{"formula": "CrRh3", "sg": "Pm-3m", "xc": "DFT (r2SCAN)", "magnetic moment [μB per atom]": 0.48}
{"formula": "VReSe4", "sg": "P-6m2", "xc": "DFT (LDA)", "D(E) averaged from about 0.2 eV below to about 0.2 eV above EF [states/eV per atom]": 0.891, "maximum atom-resolved spin moment [Bohr magnetons]": 0.000}
{"formula": "WMn", "sg": "Pm-3m", "xc": "DFT (PBEsol)", "remark": "doubtful: it includes the strain energy of another functional's geometry", "formation energy per atom [eV per atom]": 0.12}
{"formula": "Ca3SiSe", "sg": "P3m1", "xc": "vdW-DF-cx", "cell volume per atom [Å³/atom]": 28.0}